Calculated properties

## V5Pt [C2/m]
r²SCAN results
formation energy: -0.33 eV per atom

## hexagonal AlZn7 [P-6m2, no. 187]
WC results
density of states within about 0.2 eV of the Fermi level: 0.260 states/eV per atom

## orthorhombic Hf2TiZrO8 [Immm, no. 71], cell parameters taken from ZrTiGe2O8
B1WC results
theoretical smallest direct gap: 4.606 eV

## rhombohedral Ba3SrS4 [R-3m, no. 166]
r²SCAN results
remark: without LO-TO splitting
highest zone-center phonon: 253 cm⁻¹

## SrBiS2Cl [C2/m]
PET-MAD-S 1.6 (machine-learned potential) results
formation energy: -1.55 eV per atom

## orthorhombic ZnMgSr2 [Cmmm, no. 65]
MS-PBEl results
volume: 34.3 Å³ per atom

## trigonal TaSi4C5 [P3m1, no. 156]
GGA-PBEsol results
formation energy: -0.10 eV per atom

## Y2MoO6 [I-42m]
HSE results
formation energy: -2.98 eV per atom

## tetragonal Cd3Pt [P4/mmm, no. 123], cell parameters taken from PtAu3
HSE results
density of states within about 0.2 eV of the Fermi level: 0.260 states/eV per atom

## CdZn3Si2O8 [R-3m]
GGA-PBEsol results
static dielectric constant: 13.1

## Mg4Pd6SbAs [C2/m]
optB88-vdW results
density of states within about 0.4 eV of the Fermi level: 0.348 states/eV per atom

## trigonal Nb2Hf2CN3 [P-3m1, no. 164]
r2SCAN+rVV10 results
density of states within about 0.2 eV of the Fermi level: 0.298 states/eV per atom

## monoclinic Ag5Au2 [C2/m, no. 12]
OFR2 results
remark: doubtful: it includes the strain energy of another functional's geometry
formation energy: -0.05 eV per atom

## monoclinic Ti2SnTe6 [C2/m, no. 12]
r2SCAN+rVV10 results
mean distance from the Te site to its 3 nearest neighbours: 2.835 Å

## trigonal V2HfS4Se2 [P-3m1, no. 164]
rVV10 results
magnetic moment: 0.23 μB per atom

## tetragonal Al5AsSb4 [I-4, no. 82], at a pressure of 0.5 GPa
GW (G0W0@HSE06) results
theoretical smallest direct gap: 2.330 eV